Simulation summary

When the Pt(CO)$_2$⁺ + Br dissociation pathway of isolated PtBr(CO)$_2$⁺ is calculated with ωB97M-V//ωB97X-D3(BJ) (remark: not checked against measurements), the fragmentation energy at 0 K is 1.96 eV.

When the dissociation of TeS⁺ in vacuum into a neutral tellurium atom and a singly charged sulfur cation is calculated with ωB97M-V//ωB97X-D3(BJ) (remark: not checked against measurements), the fragmentation energy at 0 K is 4.87 eV.

We ran ωB97M-V//ωB97X-D3(BJ) on the reaction WO₂H₂⁺(g) → W(O)H₂(g) + O⁺(g) (remark: not checked against measurements) and found that its fragmentation energy at 0 K is 9.37 eV.

When the OsO$_2$F⁺ + F dissociation pathway of isolated OsO$_2$F$_2$⁺ is calculated with ωB97M-V//ωB97X-D3(BJ) (remark: not checked against measurements), the fragmentation energy at 0 K is 3.06 eV.